DFT results

Zn4S3Te (Cm) was studied in Stillinger-Weber (force field), where its Voigt–Reuss–Hill shear modulus equals 33.50 GPa, its Young's modulus (Voigt–Reuss–Hill average) equals 88.94 GPa, its ν_VRH equals 0.328, its speed of sound (longitudinal, polycrystalline) equals 5.366 km/s, its aggregate shear-wave velocity VS equals 2.717 km/s and its Debye temperature from elastic wave velocities equals 322.6 K.

BaBiAs (P21/m) was studied in SevenNet-0 (machine-learned potential) (remark: doubtful), where its Voigt–Reuss–Hill shear modulus equals 11.55 GPa, its Young's modulus (Voigt–Reuss–Hill average) equals 30.89 GPa, its ν_VRH equals 0.338, its speed of sound (longitudinal, polycrystalline) equals 2.634 km/s, its aggregate shear-wave velocity VS equals 1.304 km/s and its Debye temperature from elastic wave velocities equals 134.1 K.

In2TeSe (P4mm) was studied in MACE-MPA-0 (machine-learned potential), where its Voigt–Reuss–Hill shear modulus equals 11.33 GPa, its Young's modulus (Voigt–Reuss–Hill average) equals 30.03 GPa, its single-crystal elastic constant C11 equals 61.36 GPa, its single-crystal elastic constant C12 equals 36.66 GPa, its single-crystal elastic constant C13 equals 23.49 GPa and its single-crystal elastic constant C33 equals 22.51 GPa.

CaCdYZn (P4mm) was studied in PET-OMat-S (machine-learned potential), where its Voigt–Reuss–Hill shear modulus equals 25.48 GPa, its Young's modulus (Voigt–Reuss–Hill average) equals 63.48 GPa, its single-crystal elastic constant C11 equals 65.16 GPa, its single-crystal elastic constant C12 equals 32.43 GPa, its single-crystal elastic constant C13 equals 28.26 GPa and its single-crystal elastic constant C33 equals 66.21 GPa.

Within MACE-MPA-0 (machine-learned potential), Ag2HgGeS2Te2 (C2) is found to have a Voigt–Reuss–Hill shear modulus of 10.98 GPa, a Young's modulus (Voigt–Reuss–Hill average) of 29.96 GPa, a ν_VRH of 0.365, a speed of sound (longitudinal, polycrystalline) of 2.949 km/s, an aggregate shear-wave velocity VS of 1.361 km/s and a Debye temperature from elastic wave velocities of 149.8 K.

Ge5STe4 (R-3m) was studied in MACE-MPA-0 (machine-learned potential), where its Voigt–Reuss–Hill shear modulus equals 31.41 GPa, its Young's modulus (Voigt–Reuss–Hill average) equals 78.32 GPa, its single-crystal elastic constant C11 equals 91.52 GPa, its single-crystal elastic constant C12 equals 26.52 GPa, its single-crystal elastic constant C13 equals 39.13 GPa and its single-crystal elastic constant C33 equals 72.10 GPa.

CaLu2Ru (P4/mmm) was studied in PET-OMat-S (machine-learned potential), where its Voigt–Reuss–Hill shear modulus equals 25.91 GPa, its Young's modulus (Voigt–Reuss–Hill average) equals 65.96 GPa, its single-crystal elastic constant C11 equals 130.3 GPa, its single-crystal elastic constant C12 equals 19.38 GPa, its single-crystal elastic constant C13 equals 25.11 GPa and its single-crystal elastic constant C33 equals 59.95 GPa.

Within PET-OMAD-S (machine-learned potential), K4NaLi3S2Se2 (Fmm2) is found to have a Voigt–Reuss–Hill shear modulus of 15.21 GPa, a Young's modulus (Voigt–Reuss–Hill average) of 38.05 GPa, a highest Γ-point phonon frequency of the simulation cell of 369.4 cm⁻¹, an E_mix (ref. K2Li2SSe and K2Na2SSe, both P4mm) of 13.74 meV atom⁻¹, a ν_VRH of 0.251 and a speed of sound (longitudinal, polycrystalline) of 4.295 km/s.